HSE06 on r²SCAN geometries run on amorphous InGaZnO4 (cooled at 270 K/ps), O atom (bonded to 1 In, 1 Ga and 2 Zn at 1.92 to 2.36 Å), defect-free, quenched sample 7 (remark: such values missed their lab check; a learned potential made the glass) finished: quadrupole coupling C_Q of ¹⁷O = 3.71 MHz